DFT results

* O-precovered Mo(110) (θ_O = 0.5 ML, 2×1, threefold hollows) after F adsorption to a coverage of 14.3 nm⁻², 1.12 nm² cell: r2SCAN+rVV10 (remark: a rebuilt layer, which a real surface needn't reach; from a provisional projection) mean ICOHP of the intact back bonds to Mo, O before the modification (surface Mo bonded to 2 F of the added atoms) -2.18 eV, mean ICOHP of the intact back bonds to Mo, O after the modification (surface Mo bonded to 2 F of the added atoms) -1.98 eV